First-principles data

compound, space group, system, theory, remark, result
monoclinic Mg2 Mn1 S6 Sc2, C2/m, "(110) surface, 5.2 Å slab", DFT (PBEsol), -, ionization potential 4.6 eV
tetragonal Pd2 Ti3, P4/mmm, -, r2SCAN meta-GGA, -, formation energy -0.4 eV/atom
BaBi2O4, C2/m, "sheet, 1 layer", r2SCAN+D3(BJ), -, cleavage energy 0.4 J/m2
LuCo3B2, P6/mmm, "Zr substituting for Lu, 1 in 6", HSE06 hybrid DFT, -, density of states within about 0.4 eV of the Fermi level 0.273 states/eV per atom
monoclinic Au6 Mg2 Pd1, C2/m, "(010) surface, 3.9 Å slab", rev-vdW-DF2, doubtful: it includes the strain energy of another functional's geometry, surface energy 1.3 J/m2
monoclinic Al4 Ni1 Si2 Y2, C2/m, "substitutional palladium impurity at the nickel site, on 1 of 4 sublattice sites", DFT (PBEsol), -, substitution energy -0.2 eV
orthorhombic Ba2 In2 O5, Ima2, "substitutional thallium impurity at the indium site (4-fold site), on 1 of 8 sublattice sites", r2SCAN meta-GGA, -, substitution energy 2.3 eV
trigonal Al1 As2 Ti6, P31m, "neutral titanium-site vacancy (11-fold site), periodic cell with 27 atoms", r2SCAN meta-GGA, doubtful: a label or description may not fit the structure that was computed, density of states within about 0.4 eV of the Fermi level 0.756 states/eV per atom
hexagonal Hf3 N1, P6_322, -, r2SCAN meta-GGA, -, lattice constant a 5.563 Å; lattice constant c 5.186 Å
Hf5TaC2, P3m1, "N substituting for C (next to 3 Hf and 3 Ta), 25% N", DFT (PBEsol), -, density of states within about 0.4 eV of the Fermi level 0.781 states/eV per atom
monoclinic Mn1 O8 Rh2 Te1, P2/m, -, optB88-vdW, -, density of states within about 0.4 eV of the Fermi level 0.409 states/eV per atom; spin polarisation near the Fermi level -0.19 %; largest spin moment on one atom 2.185 μB
tetragonal Ca1 Sr5 Zn4, P4/mmm, -, r2SCAN+D3(BJ)-ATM, -, volume 32 Å³/atom
orthorhombic As1 Ga2 P1, Pca2_1, "(100) surface, 10.2 Å slab", PBEsol+SOC, -, ionization potential 5.0 eV
6R-TaSe2, R3m, "substitutional platinum impurity at the tantalum site (site 1 of 2), on 1 of 8 sublattice sites", optB88-vdW, doubtful: it includes the strain energy of another functional's geometry, substitution energy 2.0 eV
TaPdCu4, F-43m, "W substituting for Ta, 1 in 4", r2SCAN meta-GGA, "doubtful: the average over energy may be far from the value at the Fermi level itself, and can even change the other way", density of states within about 0.4 eV of the Fermi level 0.471 states/eV per atom
hexagonal Ba1 P1 Pd1, P-6m2, "(11-20) surface, 6.2 Å slab", r2SCAN meta-GGA, -, calculated band gap 0.0 eV